CrIr in P4/mmm by SevenNet-0 (machine-learned potential) -> mean atomic volume 13.2 Å³/atom
CuAl5 in P4/mmm, #123, Ga replacing Al (Ga_{Al}) (site 1 of 3), sublattice concentration 1/20 by PET-OMAD-S (machine-learned potential) -> ΔE_sub 0.04 eV
KSnFI2 in P2_1/m, #11, Te replacing I (Te_{I}) (5-fold site), sublattice concentration 1/12 by HSE06+D3(BJ) (remark: doubtful: it includes the strain energy of another functional's geometry) -> ΔE_sub 2.18 eV
NbAu4 in R-3m, #166, (10-11) surface, 10.0 Å thin film by r²SCAN -> surface energy σ 1.12 J/m^2
BaTiH4 in R-3m, #166, neutral H vacancy (V_{H}) (9-fold site), cell size N_atoms = 42 by r²SCAN (remark: doubtful: the cells may differ in a second way, such as a distortion that only some of them made, so their differences needn't come from the stated change) -> average outward displacement of the defect's nearest neighbors 0.143 Å, max. displacement of host atoms 0.600 Å
CuO in P42/mmc, Sn substituting for Cu, 1 in 16 by r²SCAN -> ΔE_sub -0.21 eV
Mg3RhCu2 in P4/mmm, #123 by PET-OMAD-S (machine-learned potential) -> bulk elastic modulus 83 GPa
Cu3Si2 in R-3m, #166, (0001) surface, 9.8 Å thin film by PBEsol -> N(E) within ~0.2 eV of E_F 0.428 states/eV per atom
YNpSb2 in P4/mmm by PBEsol -> lowest Γ-point phonon frequency excluding acoustic modes (imaginary reported as negative) 57.09 cm⁻¹
Co3Pt2Ni3 in P-4m2, Zn substituting for Co (next to 2 Co, 6 Ni and 4 Pt), 1 in 12 by PBEsol -> N(E) within ~0.4 eV of E_F 1.214 states/eV per atom, spin polarisation near the Fermi level -54.98 %, cell spin magnetic moment 30.17 μB, highest spin moment of any atom 1.845 μB
Ir2CoPt in P4mm by PBEsol+DMFT -> computed band-gap energy 0.00 eV
Rb2LiCoCl6 in P-3m1, #164, (11-20) surface, 6.8 Å thin film by vdW-DF3-opt2 -> CBM depth below vacuum 4.62 eV
Hf4TaSe10 in P-1, #2, Nb replacing Hf (Nb_{Hf}) (site 1 of 2), sublattice concentration 1/8 by vdW-DF-cx (remark: doubtful: it includes the strain energy of another functional's geometry) -> ΔE_sub 1.80 eV
Ta2Hf2C3 in C2/m, #12 by SevenNet-l3i5 (machine-learned potential) -> mean atomic volume 13.3 Å³/atom
Ga4AlSb5 in I-4, #82 by r²SCAN -> hole effective mass (harmonic mean over directions) 0.098 m_0
PdIn4 in P4/nbm, #125 by LDA (remark: doubtful: it includes the strain energy of another functional's geometry) -> formation energy from the elements -0.23 eV atom⁻¹